At the r²SCAN on r²SCAN+rVV10 geometries level, a free-standing (0001) film of 6 cation layers cut from hexagonal (P-3m1) La₂O₃ (clean 2×2 slab cell, 1 Al replacing La per 53 Å² cell, dopants in the surface cation layer, indices w.r.t. the 3.9 × 3.9 × 6.1 Å cell) (remark: not checked against measurements; includes a lasting rearrangement of the host) shows a solution energy (taking up corundum and giving off hexagonal La2O3) of 0.967 eV per Al and a change on doping in the vacuum-level step (face near the dopants minus far face) of -1.37 eV. At the LDA on r²SCAN+rVV10 geometries level, a free-standing (10-10) film of 6 cation layers cut from wurtzite (P63mc) GaN (2×1 cell, bare, doped with 1 Al for Ga per 33 Å² cell, dopants in the outermost cation layer) (remark: not checked against measurements) shows a solution energy (taking up wurtzite AlN and giving off wurtzite GaN) of -0.034 eV per Al and a change on doping in the vacuum-level step (face near the dopants minus far face) of -0.09 eV.